AuCuPt4 in No. 123 by PBEsol -> bulk modulus B_0 245 GPa
NbPt3 in No. 139 by LAK -> electronic DOS in a window of about ±0.2 eV centered on the Fermi energy 0.463 states/eV per atom, avg. Fermi velocity v_F 5.018 10⁵ m/s
Hf2SnNbSe8 in P3m1 by r²SCAN+rVV10 -> electronic DOS in a window of about ±0.4 eV centered on the Fermi energy 0.212 states/eV per atom
KCaI2Br in P1 by MS-PBEl -> volume 45.8 Å³ per atom
Ag2GeHgTe4 in No. 121, (100) biaxial strain, ε = +1% by PET-OMat-S+D3(BJ) (machine-learned potential) -> volume 31.9 Å³ per atom
Cd2CuGaS4 in No. 82 by HISS -> calculated energy gap 2.46 eV
Au2BaGaGe in No. 119, (110) biaxial strain, ε = -2.25% by r2SCAN -> volume 22.9 Å³ per atom
GaRh7 in No. 225, ε = +2.4% along [001], all other strain components zero by GFN1-xTB (tight binding) -> strain energy per atom 6.683 meV atom⁻¹, applied uniaxial stress (σ > 0 for tension) 5.411 GPa